{"formula": "ScCu2O4", "sg": "I4_1/a, tetragonal", "case": "neutral interstitial hydrogen (H_i), 28 atoms/cell", "xc": "DFT-r2SCAN", "maximum displacement of a host atom from its unrelaxed position [Å]": 0.234}
{"formula": "SrMgZnSb2O8", "sg": "P3", "xc": "PBEsol+D3", "remark": "doubtful: it includes the strain energy of another functional's geometry", "ΔE_f [eV per atom]": -1.82}
{"formula": "RbGaSbH", "sg": "P3m1", "case": "(11-20) surface, 6.5 Å film", "xc": "r²SCAN+D4", "valence band maximum below the vacuum level [eV]": 3.87}
{"formula": "MnNi3 (100)", "sg": "I4/mmm, tetragonal", "case": "d_slab = 7.0 Å", "xc": "DFT-r2SCAN", "magnetic moment [μB per atom]": 1.53}
{"formula": "MnNi3Se6", "sg": "R-3, rhombohedral", "xc": "MACE-MPA-0 (machine-learned potential)", "C44 [GPa]": 25.48, "highest phonon frequency at q = 0 for the cell used in the calculation [cm^-1]": 185.4, "mixing enthalpy with respect to R-3 Ni2Se3 and R-3 Mn2Se3 [meV atom⁻¹]": -3.483, "VRH Poisson's ratio": 0.275, "aggregate compressional wave velocity V_P [km s⁻¹]": 3.802, "isotropic aggregate V_S [km s⁻¹]": 2.118}
{"formula": "TaNb2VC2", "sg": "P3m1", "case": "(11-20) surface, 6.1 Å film", "xc": "DFT-PBEsol", "surface energy σ [J m-2]": 3.49}
{"formula": "Pb3Sn2SeTe4 (110)", "sg": "I4/mmm, tetragonal", "case": "d_slab = 9.5 Å", "xc": "PET-OMAD-S (machine-learned potential)", "surface energy σ [J m-2]": 0.25}
{"formula": "CoGaGe (001)", "sg": "P4/nmm, tetragonal", "case": "d_slab = 10.9 Å", "xc": "DFT-r2SCAN", "density of states within about 0.2 eV of the Fermi energy [states/eV per atom]": 0.403, "maximum local spin moment [μB]": 0.767}
{"formula": "BaMg3Ga2", "sg": "P-1", "case": "neutral Ba vacancy, 36-atom cell, from the pure elements", "xc": "DFT-HSE06", "remark": "doubtful: it includes the strain energy of another functional's geometry", "energy of formation [eV]": 3.34}
{"formula": "Zn3Se2Te", "sg": "P6_3mc, hexagonal", "case": "substitutional sulfur impurity at the tellurium site (S_Te), dopant: S, 25%", "xc": "DFT-HSE06", "lattice constant a [Å]": 4.089, "length of lattice vector c [Å]": 20.13, "average distance from the impurity site to the 4 nearest atoms [Å]": 2.428, "change in cell volume per atom [%]": -2.958}
{"formula": "MgPb2S3 (11-20)", "sg": "P-3m1, trigonal", "case": "d_slab = 12.0 Å", "xc": "DFT-HSE06", "remark": "doubtful: the cells may differ in a second way, such as a distortion that only some of them made, so their differences needn't come from the stated change", "E_vac − E_CBM [eV]": 3.15}
{"formula": "La2Se3", "sg": "P21/m", "case": "(001) surface, 8.4 Å film", "xc": "DFT (LDA)", "valence band maximum below the vacuum level [eV]": 4.16}